- cubic Li5GaF8 (P4_332, cubic): DFT (r2SCAN) D_calc 3.11 g/cm^3, energy relative to the most stable decomposition products 5 meV atom⁻¹, cohesive energy Ec 4.38 eV per atom
- tetragonal Th3Al2C2 (I4/mmm, tetragonal): DFT (r2SCAN) D_calc 8.71 g/cm^3, energy relative to the most stable decomposition products 5 meV atom⁻¹, cohesive energy Ec 6.20 eV per atom, total DOS at the Fermi energy 0.30 per eV per atom